First-principles data

Task: estimate the rev-vdW-DF2 result for a bilayer of α-In2Se3-type In2Te3 (fourfold side down) on α-In2Se3-type In2Te3 (fourfold side up) in AcBbA CbBaC stacking (sites lettered from the bottom, anions in capitals) (remark: not checked against measurements).
Answer: interlayer breathing mode of rigid layers 17.4 cm-1